Within GGA-PBEsol, PtMoNb2 [P4/mmm, no. 123] is found to have an orientation-averaged ρλ product of 7.659 10⁻¹⁶ Ω m², a ρλ figure of merit for basal-plane transport of 8.076 10⁻¹⁶ Ω m², an out-of-plane (c-axis) ρλ product of 6.943 10⁻¹⁶ Ω m², a ν_VRH of 0.369, a polycrystalline longitudinal sound velocity of 5.186 km/s and a S-wave velocity of the polycrystalline material of 2.360 km/s.

Within GGA-PBEsol, ZnTaTiC [R3m, no. 160] is found to have an orientation-averaged ρλ product of 11.27 10⁻¹⁶ Ω m², a ρλ figure of merit for basal-plane transport of 11.11 10⁻¹⁶ Ω m², an out-of-plane (c-axis) ρλ product of 11.61 10⁻¹⁶ Ω m², a ν_VRH of 0.268, a polycrystalline longitudinal sound velocity of 5.476 km/s and a S-wave velocity of the polycrystalline material of 3.083 km/s.

Within GGA-PBEsol, La2N [P4/mmm] is found to have an orientation-averaged ρλ product of 11.23 10⁻¹⁶ Ω m², a ρλ figure of merit for basal-plane transport of 10.69 10⁻¹⁶ Ω m², an out-of-plane (c-axis) ρλ product of 12.49 10⁻¹⁶ Ω m², a ν_VRH of 0.264, a polycrystalline longitudinal sound velocity of 4.463 km/s and a S-wave velocity of the polycrystalline material of 2.527 km/s.

ZrScMg [I4mm, no. 107] was studied in GGA-PBEsol, where its orientation-averaged ρλ product equals 17.94 10⁻¹⁶ Ω m², its ρλ figure of merit for basal-plane transport equals 18.34 10⁻¹⁶ Ω m², its out-of-plane (c-axis) ρλ product equals 17.20 10⁻¹⁶ Ω m², its ν_VRH equals 0.267, its polycrystalline longitudinal sound velocity equals 5.179 km/s and its S-wave velocity of the polycrystalline material equals 2.918 km/s.

LaPd2Au [R-3m] was studied in GGA-PBEsol, where its orientation-averaged ρλ product equals 14.27 10⁻¹⁶ Ω m², its ρλ figure of merit for basal-plane transport equals 11.66 10⁻¹⁶ Ω m², its out-of-plane (c-axis) ρλ product equals 25.86 10⁻¹⁶ Ω m², its ν_VRH equals 0.365, its polycrystalline longitudinal sound velocity equals 3.262 km/s and its S-wave velocity of the polycrystalline material equals 1.502 km/s.

Mo2Al [P-3m1] was studied in GGA-PBEsol, where its orientation-averaged ρλ product equals 9.541 10⁻¹⁶ Ω m², its ρλ figure of merit for basal-plane transport equals 8.748 10⁻¹⁶ Ω m², its out-of-plane (c-axis) ρλ product equals 11.65 10⁻¹⁶ Ω m², its ν_VRH equals 0.320, its polycrystalline longitudinal sound velocity equals 6.480 km/s and its S-wave velocity of the polycrystalline material equals 3.336 km/s.

Within GGA-PBEsol, Sc3Ca [P-6m2, no. 187] is found to have an orientation-averaged ρλ product of 21.09 10⁻¹⁶ Ω m², a ρλ figure of merit for basal-plane transport of 20.73 10⁻¹⁶ Ω m², an out-of-plane (c-axis) ρλ product of 21.83 10⁻¹⁶ Ω m², a ν_VRH of 0.284, a polycrystalline longitudinal sound velocity of 5.015 km/s and a S-wave velocity of the polycrystalline material of 2.753 km/s.

Within GGA-PBEsol, Ba2PtCu [R3m] is found to have an orientation-averaged ρλ product of 17.97 10⁻¹⁶ Ω m², a ρλ figure of merit for basal-plane transport of 17.32 10⁻¹⁶ Ω m², an out-of-plane (c-axis) ρλ product of 19.44 10⁻¹⁶ Ω m² and a ν_VRH of 0.333.